Computed values

Q: What does DFT (r2SCAN) give for Fe3Co7 (space group C2/m, monoclinic)?
A: The net spin moment is 2.20 Bohr magnetons per atom.